Calculated properties

1. MoVC in Pnma, orthorhombic: r2SCAN density ρ 7.60 g cm⁻³, energy above the convex hull of competing phases 39 meV/atom, E_coh 6.36 eV atom⁻¹, total density of states (TDOS) at E_F 0.53 per eV per atom
2. Ce2Si3 in Imm2: r2SCAN density ρ 5.10 g cm⁻³, energy above the convex hull of competing phases 67 meV/atom, E_coh 5.05 eV atom⁻¹, total density of states (TDOS) at E_F 0.63 per eV per atom
3. InCuSiSe₄ in I4̄, tetragonal: r2SCAN+rVV10 density ρ 5.03 g cm⁻³, energy above the convex hull of competing phases -2 meV/atom, E_coh 3.73 eV atom⁻¹
4. VS in P2/c, monoclinic: r2SCAN+rVV10 density ρ 4.42 g cm⁻³, energy above the convex hull of competing phases 57 meV/atom, E_coh 5.29 eV atom⁻¹; vs observed: VS (phase not stated): density 4.89 g/cm³ (specific gravity)
5. IrSc₇Bi₅La₃O₂₄ in P1, triclinic: r2SCAN density ρ 7.45 g cm⁻³, energy above the convex hull of competing phases 49 meV/atom, E_coh 5.98 eV atom⁻¹
6. Y₄CaSb₄Te in P6₃mc, hexagonal: r2SCAN density ρ 5.47 g cm⁻³, energy above the convex hull of competing phases 47 meV/atom, E_coh 4.56 eV atom⁻¹, total density of states (TDOS) at E_F 0.15 per eV per atom
7. In₈Rh₈RuNi₇Mg₈ in F4̄3m, cubic: r2SCAN density ρ 8.43 g cm⁻³, energy above the convex hull of competing phases 21 meV/atom, E_coh 3.98 eV atom⁻¹, total density of states (TDOS) at E_F 0.35 per eV per atom
8. RbSc4FeIrTe2 in P4/mmm: r2SCAN density ρ 5.45 g cm⁻³, energy above the convex hull of competing phases 55 meV/atom, E_coh 4.62 eV atom⁻¹, total density of states (TDOS) at E_F 0.47 per eV per atom
9. Al₂PdNi in P4/mmm, tetragonal: r2SCAN density ρ 7.01 g cm⁻³, energy above the convex hull of competing phases 27 meV/atom, E_coh 4.76 eV atom⁻¹, total density of states (TDOS) at E_F 0.34 per eV per atom
10. In₂Zn₂₃O₂₆ in Amm2, orthorhombic: r2SCAN density ρ 5.97 g cm⁻³, energy above the convex hull of competing phases 88 meV/atom, E_coh 3.78 eV atom⁻¹
11. Al₃GaO₆ in P2₁, monoclinic: r2SCAN density ρ 4.78 g cm⁻³, energy above the convex hull of competing phases 100 meV/atom, E_coh 5.97 eV atom⁻¹
12. zinc-blende MgSe in F-43m: r2SCAN+rVV10 density ρ 3.29 g cm⁻³, energy above the convex hull of competing phases 24 meV/atom, E_coh 3.71 eV atom⁻¹; vs observed: MgSe (cubic): density 4.2 g/cm³; MgSe (phase not stated): cohesive energy 662 kJ/mol (heats of formation)
13. Nb₄Hf₃Ba₄O₁₅ in P4/mmm, tetragonal: r2SCAN density ρ 7.76 g cm⁻³, energy above the convex hull of competing phases 0 meV/atom, E_coh 6.91 eV atom⁻¹, total density of states (TDOS) at E_F 0.09 per eV per atom
14. V3AuC2 in P-3m1: r2SCAN density ρ 9.17 g cm⁻³, E_coh 5.95 eV atom⁻¹, total density of states (TDOS) at E_F 0.44 per eV per atom
15. Ni5Ge2Bi in P63/mmc: r2SCAN+rVV10 density ρ 10.09 g cm⁻³, energy above the convex hull of competing phases 74 meV/atom, E_coh 4.57 eV atom⁻¹, total density of states (TDOS) at E_F 0.54 per eV per atom
16. Hf₆Y₅La₂N₁₅ in Cm, monoclinic: r2SCAN density ρ 8.62 g cm⁻³, energy above the convex hull of competing phases 20 meV/atom
17. Hf₅Ca₁₂GeO₂₄ in P2/m, monoclinic: r2SCAN density ρ 5.61 g cm⁻³
18. NbCs₆Sb₃ in P2₁/m, monoclinic: r2SCAN+rVV10 density ρ 4.66 g cm⁻³, energy above the convex hull of competing phases 117 meV/atom, E_coh 2.44 eV atom⁻¹
19. Cu₃Ir in Pmmn, orthorhombic: r2SCAN density ρ 12.82 g cm⁻³, energy above the convex hull of competing phases 60 meV/atom, E_coh 4.64 eV atom⁻¹, total density of states (TDOS) at E_F 0.65 per eV per atom
20. InSbO₄ in P2₁/c, monoclinic: r2SCAN+rVV10 density ρ 6.86 g cm⁻³, energy above the convex hull of competing phases -98 meV/atom, E_coh 4.60 eV atom⁻¹; vs observed: InSbO4 (monoclinic): density 6.89 g/cm³
21. Al₄LiNa₃Te₈ in P4̄, tetragonal: r2SCAN density ρ 3.76 g cm⁻³, energy above the convex hull of competing phases 12 meV/atom, E_coh 3.16 eV atom⁻¹
22. CaBa₃Li₂Si₂N₆ in Cc, monoclinic: r2SCAN density ρ 4.46 g cm⁻³, E_coh 4.61 eV atom⁻¹
23. Re₄V₂Ta₄O₂₉ in R32, rhombohedral: r2SCAN+rVV10 density ρ 6.59 g cm⁻³, energy above the convex hull of competing phases 47 meV/atom, E_coh 6.34 eV atom⁻¹
24. ThLa₃N₄ in Pm3̄m, cubic: r2SCAN density ρ 8.05 g cm⁻³, energy above the convex hull of competing phases 42 meV/atom, E_coh 6.20 eV atom⁻¹, total density of states (TDOS) at E_F 0.19 per eV per atom